Calculated properties

Formula & Symmetry & System & Method & Average nearest-neighbour interatomic distance [Å] & z_max − z_min of the slab's atomic positions [Å] & Minimum interatomic distance [Å] \\
\hline
cobalt & Fm3̄m, #225 & (001) surface, 12.2-Å-thick slab & PBEsol & 2.431 & 10.32 & 2.414 \\
GeSiCSn & P3m1, #156 & (112̄0) surface, 5.6-Å-thick slab & PBEsol & 2.045 & 4.670 & 1.771 \\